Crystal & Space group & Method & Remark & ω$_{max}$(Γ) [cm^-1] \\
\hline
AsNbO$_4$ & Cmcm, No. 63 & DFT-PBE & without LO-TO splitting & 798 \\